Computed values

Q: What does DFT-r2SCAN give for TaSiC2 (P3m1)?
A: The formation energy per atom is -0.1 eV atom⁻¹.

Q: What does DFT (LDA) give for ScInN₂ (R3̄m, No. 166)?
A: The formation energy per atom is -1.1 eV atom⁻¹.

Q: What does DFT-r2SCAN give for TiWMoAl (F4̄3m, No. 216)?
A: The formation energy per atom is -0.2 eV atom⁻¹.

Task: estimate the DFT-r2SCAN result for half-Heusler yttrium platinum antimonide.
Answer: formation energy per atom -1.4 eV atom⁻¹

Task: estimate the DFT-PBEsol result for CdHgS2 (P-4m2).
Answer: formation energy per atom -0.4 eV atom⁻¹

Task: estimate the DFT (LDA) result for HfPt2Sn (Fm-3m).
Answer: formation energy per atom -0.8 eV atom⁻¹

Q: What does DFT-r2SCAN give for TiMo (Pm3̄m, No. 221)?
A: The formation energy per atom is 0.0 eV atom⁻¹.

Q: What does WC give for MgZn₂S₃ (I4̄m2, No. 119)?
A: The formation energy per atom is -1.0 eV atom⁻¹.